r2SCAN+rVV10 run on SiH2 adsorbed on bare Mo(110), coverage 0.89 per nm², reacted: split into SiH (on Mo) and H (on Mo), 1 Si-H bond opened (remark: this method missed its lab check; other products may be lower) finished: reactive adsorption energy from the gas (negative if exothermic) = -5.05 eV